Simulation summary

Calculations on Nb$_3$Ge$_2$(100) (space group P4/mbm) (10.2 Å slab) with r2SCAN yield an E$_{surf}$ of 2.22 J/m^2.
Calculations on NdSeF(100) (space group P4/nmm) (6.0 Å slab) with PBEsol yield an E$_{surf}$ of 0.79 J/m^2.
With HSE06, we obtain for CuPSe(001) (space group Pnma) (5.4 Å slab) (remark: doubtful: it includes the strain energy of another functional's geometry) an E$_{surf}$ of 0.95 J/m^2.
Calculations on CaIrP(100) (space group I4$_1$md) (8.3 Å slab) with r2SCAN yield an E$_{surf}$ of 1.19 J/m^2.